As measured, BAs (zincblende, F-43m) at ambient pressure has a band gap of 1.82 eV.
Q: What does DD-RSH-CAM give for wurtzite BAs in P63mc (at 8 GPa)?
A: The theoretical band-gap energy is 1.75 eV.

Q: What does LDA give for the Hf-Pt-Pd compound Hf2PtPd in P4/mmm?
A: The atomic volume is 17.3 A^3/atom.

Task: estimate the SevenNet-l3i5 (machine-learned potential) result for AsPO4 in Cmcm.
Answer: bulk modulus K 23 GPa

Q: What does PBEsol+D3(BJ) give for barium zinc oxide in P3121?
A: The formation energy is -2.19 eV/atom.

Q: What does HSE give for Hf2Pt2Se7Te in P3m1 (at 2 GPa)?
A: The theoretical band-gap energy is 0.00 eV.

Task: estimate the r²SCAN+rVV10 result for Pt2Se3Te in P3m1 (at 2 GPa).
Answer: atomic volume 20.9 A^3/atom

Task: estimate the PET-OMat-S (machine-learned potential) result for the Ca-Lu-Ru compound CaLu2Ru in P4/mmm.
Answer: lowest ω_opt(Γ) (< 0 if imaginary) 60.44 cm^-1

Q: What does GGA-PBEsol give for In2Al3As4Sb in R3m (remark: doubtful: the gap is so narrow that the bands may be inverted)?
A: The directionally averaged hole effective mass (harmonic mean) is 0.121 m_0.